ωB97M-V//ωB97X-D3(BJ) predicts that the gas-phase dissociation Ta(SiH3)Cl4⁺ (rearranged) → TaCl4⁺ + SiH3 (remark: not checked against measurements) has a dissociation energy D_0 of 1.24 eV.

LC-ωPBE-D3(BJ)/SMD//B3LYP-D4 with no outer waters predicts that the reaction [Pd(H2O)4]²⁺ + C3H4N2 ⇌ [Pd(C3H4N2)(H2O)3]²⁺ + H2O in aqueous solution (ligand, in any protonation state: pyrazole) (remark: the same calculation in ωB97M-V/SMD missed its lab check; the method's mean absolute error on like measurements is 8.8 log units) has a base-10 logarithm of the binding constant K at 25 °C of 11.7.

transition-state theory on r2SCAN+rVV10 gives the etch step Br2(g) → Br (on 1 Al) + Br (on 1 O) (Br2 breaking its Br-Br bond) on α-Al2O3 (0001) surface without adsorbates (1.37 nm² cell) (remark: not checked against measurements) a log₁₀ of the barrier-crossing rate (s⁻¹ per free site) from the gas phase at 600 °C and 1 Torr of 3.7, a log10 k (k in s⁻¹, reaction from the adsorbed state, 25 °C) of 5.3, a log10 k (k in s⁻¹, reaction from the adsorbed state, 250 °C) of 8.4 and a log10 k (k in s⁻¹, reaction from the adsorbed state, 600 °C) of 10.0.

ωB97M-V with measured sublimation enthalpies gives the reaction IrCp(CO)2(g) + 23/4 O2(g) → Ir(s) + 5 CO2(g) + 2 CO(g) + H2(g) + 3/2 H2O(g) (remark: this method missed its lab check) a ΔH_298K for the reaction of -24.21 eV.

HSE06 on r2SCAN geometries gives a Ga atom (bonded to 4 O; 2.76 Å from the defect) at an O vacancy holding two H (charge +2; as one H on metal and a hydroxyl; the missing O was bonded to 1 Ga and 3 Zn; nearest metals Ga at 1.7 Å, Zn at 2.1 Å, Zn at 2.2 Å, Zn at 2.7 Å and Ga at 3.0 Å) in a-InGaZnO (In:Ga:Zn = 1:3:2) (remark: such values missed their lab check; a learned potential made the glass; includes a lasting rearrangement of the glass) a ⁷¹Ga QCC (C_Q) of -12.4 MHz.

rev-vdW-DF2//r2SCAN+rVV10 gives BH3/β-Si3N4(0001) with 6.0 NH2 and 6.0 NH per nm² (coverage 0.67 per nm², intact) (remark: not checked against measurements) an adsorption energy E_ads, with ½ E(B2H6) as the adsorbate reference of -0.67 eV.

DFT (PBEsol) gives (La + Ta)-doped rutile TiO2 (8-f.u. cell, Ti sites substituted with 1 La and 1 Ta) (lowest arrangement found, stress-free, space group P1, the ideal rutile cell's axes a ≤ b, single domain at 0 K and fixed strain) (remark: the same calculation in r2SCAN+rVV10 missed its lab check; the rutile cell is partly reconstructed; the cell is polar, so this may be a frozen ferroelectric's response; undoped rutile TiO2 comes out much too soft) an average static dielectric constant of 33.2, a static relative permittivity along the a axis of 28.1, a static permittivity in the b direction of 28.0 and a static k value in the c direction of 43.6.

HSE06 + Boltzmann transport with a constant mean free path gives C15 LaPt2 (r2SCAN structure) (remark: not checked against measurements) a three-axis-averaged transverse orbital Δρ/ρ(0) at Bℓ = 100 T nm (ℓ the mean free path) of 1.7 %, a three-axis-averaged transverse orbital Δρ/ρ(0) at Bℓ = 1000 T nm (ℓ the mean free path) of 65 %, an orbital LMR at B × MFP = 100 T nm (mean of three axes) of 0.58 % and an orbital LMR at B × MFP = 1000 T nm (mean of three axes) of 14 %.

LAK on r2SCAN geometries predicts that an In atom (neighbours O at 2.07, 2.11, 2.12, 2.15 and 2.24 Å; nearest metal Zn at 3.02 Å; 4.77 Å from the defect) at an O vacancy (charge +1; the missing O was bonded to 1 In and 3 Ga; nearest metals Ga at 2.0 Å, Ga at 2.3 Å, Ga at 2.4 Å, In at 2.5 Å and Ga at 3.7 Å) in InGaZnO4 in the amorphous state (remark: not checked against measurements; a learned potential made the glass; it may ionize in a larger cell; the isotropic part lacks core polarization; this form is never the stable one in HSE06) has an a_iso(¹¹⁵In) of 264 MHz, a ¹¹⁵In A-tensor principal value (smallest by absolute value) of 261 MHz, a principal hyperfine parameter Aii of ¹¹⁵In (second largest in magnitude) of 262 MHz and a ¹¹⁵In HFCC (largest-magnitude principal component) of 269 MHz.

r2SCAN-D4//ωB97X-D3(BJ) gives the gas-phase reaction e + YCl2(NCO) → NCO⁺ + YCl2 + 2e (remark: not checked against measurements) a thermodynamic threshold (T = 0 K) of 16.95 eV.

transition-state theory on r2SCAN+rVV10 gives MoOF4 adsorbed on a full inhibitor layer of (dimethylamino)trimethylsilane (bound by SiMe3(NMe2) → SiC5H14N* + ½ H2; 2.0 per nm²) on Mo(110) (clean surface) (1.54 nm² cell, gas at 10 Pa) (remark: not checked against measurements; the inhibitors move aside, over an unknown barrier; with estimated vibrations) a log10 of the fractional coverage of physisorbed or chemisorbed intact molecules in equilibrium with the gas at 400 °C, not counting reactions of 0.0.

B2GP-PLYP-D3(BJ)//ωB97X-D3(BJ) predicts that the gas-phase dissociation SnF(dmamp) → SnF + dmamp (dmamp: 1-dimethylamino-2-methyl-2-propoxo) (remark: not checked against measurements) has a bond dissociation energy D_0 of 4.55 eV.